- Mg-Au-Pd compound MgAuPd2 (space group P4/mmm): r2SCAN meta-GGA lowest optical phonon at the zone centre (negative if imaginary) 103.5 cm⁻¹
- platinum nickel silicide (PtNi2Si4) (space group R-3m), under 3 GPa: HSE06 hybrid DFT calculated band gap 0.00 eV
- indium selenide (InSe) (space group C2/m): HSE06+D3 calculated band gap 1.89 eV; vs measured: InSe (phase not stated): band gap 1.3 eV (300 K)
- Mg5S4Se (space group R3m): HISS calculated smallest direct gap 4.238 eV
- Ru-Pt compound RuPt3 (space group Pm-3m): PBEsol+DMFT calculated band gap 0.00 eV
- Mg6ZrO8 (space group Fm-3m): vdW-DF2 electron effective mass 0.37 electron masses
- hexagonal close-packed Rh, under 8 GPa: DFT (PBEsol) (remark: doubtful) mean Fermi velocity 4.048 10⁵ m/s
- Nb-Pt compound NbPt3 (space group Pm-3m), lattice parameters set to NbRh3 values: AM05 density of states within about 0.2 eV of the Fermi level 1.209 states/eV per atom, mean Fermi velocity 2.831 10⁵ m/s